First-principles data

Ti2Mo2C3 in No. 12 by DFT-PBEsol → volume 11.1 Å3/atom
Cd2MgS3 in No. 186 by PET-OMat-S (machine-learned potential) → lowest optical phonon frequency at Γ (imaginary shown as negative) 28.24 cm-1
delafossite PdCoO2 in No. 166, ε_[1-100] = -0.75%, uniaxial by DFT-HSE06 → near-Fermi-level density of states (DOS, window half-width ≈ 0.2 eV) 0.077 states/eV per atom, E(ε) − E(0) 0.579 meV per atom, σ (uniaxial, tension positive) -2.429 GPa
TiNbIn in No. 107, cell parameters taken from HfNbIn by HSE03 → theoretical E_g 0.00 eV
BaCd2O3 in No. 71 by DFT-PBEsol (remark: doubtful) → reciprocal of the direction-averaged inverse hole effective mass 0.847 m_0
ZnO in P3m1, +2.4% biaxial strain in the (0001) plane by Tersoff (force field) → lowest optical phonon frequency at Γ (imaginary shown as negative) 89.76 cm-1
Cr2Se3 in No. 167 by DFT-r2SCAN → net magnetization 1.20 μ_B/atom
MgHfIrAl in No. 216 by DFT-r2SCAN → lowest optical phonon frequency at Γ (imaginary shown as negative) 141.0 cm-1